[r2SCAN] Al3InN4 (P-43m), neutral Al-on-In antisite, 32-atom cell: average outward relaxation of the first-neighbor shell around the defect = -0.196 angstrom, largest atomic shift in the host crystal = 0.196 angstrom
[PBEsol] CoSbS (P213, #198), neutral Sb on the Co site (SbCo), 24 atoms per supercell: average outward relaxation of the first-neighbor shell around the defect = 0.279 angstrom, largest atomic shift in the host crystal = 0.373 angstrom
[PBEsol] rutile-type CoF2, neutral F vacancy (VF), 24-atom simulation cell, -1.6% equibiaxial strain parallel to (001): average outward relaxation of the first-neighbor shell around the defect = -0.059 angstrom, largest atomic shift in the host crystal = 0.090 angstrom
[PBE] hafnium zirconium nitride (Hf5ZrN6) (P-6m2, #187), neutral N vacancy (VN) (site 2 of 3), 48 atoms per supercell: average outward relaxation of the first-neighbor shell around the defect = 0.029 angstrom, largest atomic shift in the host crystal = 0.059 angstrom
[LDA] Al6PAs3Sb2 (Pmm2, #25), neutral As vacancy (VAs) (site 2 of 3), 24 atoms per supercell: average outward relaxation of the first-neighbor shell around the defect = -0.120 angstrom, largest atomic shift in the host crystal = 1.048 angstrom
[r2SCAN] niobium phosphide (NbP) (I41md, #109), neutral Nb vacancy (VNb), 36 atoms per supercell: average outward relaxation of the first-neighbor shell around the defect = -0.006 angstrom, largest atomic shift in the host crystal = 0.061 angstrom
[PBEsol] orthorhombic MgGeN2 (Pna21, #33), neutral N vacancy (VN) (site 2 of 2), 32 atoms per supercell: average outward relaxation of the first-neighbor shell around the defect = -0.032 angstrom, largest atomic shift in the host crystal = 0.098 angstrom
[PBE] ordered AlAs0.75Sb0.25 (Amm2, #38), neutral Al vacancy (VAl) (next to 3 As and 1 Sb), 32 atoms per supercell: average outward relaxation of the first-neighbor shell around the defect = -0.233 angstrom, largest atomic shift in the host crystal = 0.677 angstrom
[PBE] Pd (Fm-3m), neutral Pd vacancy, 27-atom cell: average outward relaxation of the first-neighbor shell around the defect = -0.043 angstrom, largest atomic shift in the host crystal = 0.043 angstrom
[PBEsol] GeSi14C (P3m1, #156), neutral Si vacancy (VSi) (site 3 of 14), 48 atoms per supercell: average outward relaxation of the first-neighbor shell around the defect = -0.408 angstrom, largest atomic shift in the host crystal = 0.652 angstrom
[PBE] Sc2In intermetallic (P63/mmc, #194), neutral Sc vacancy (VSc) (14-fold site), 36 atoms per supercell: average outward relaxation of the first-neighbor shell around the defect = -0.035 angstrom, largest atomic shift in the host crystal = 0.397 angstrom
[r2SCAN] GeSi5 (Cmc21, #36), neutral Si on the Ge site (SiGe), 36 atoms per supercell: average outward relaxation of the first-neighbor shell around the defect = -0.035 angstrom, largest atomic shift in the host crystal = 0.041 angstrom